Computed values

formula & symmetry & functional & result \\
\hline
Al₃Cu₂Ru & #164 & mBEEF & atomic volume 13 Å3/atom \\
B₃CMn₈ & #89 & PBEsol & atomic volume 8 Å3/atom \\
GaIn₂Ir₂Pd & #107 & PET-OMAD-S (machine-learned potential) & atomic volume 16 Å3/atom \\
Bi₃Li₁₂Sb & #221 & TASK & mh* (harmonic average over directions) 0.292 m0 \\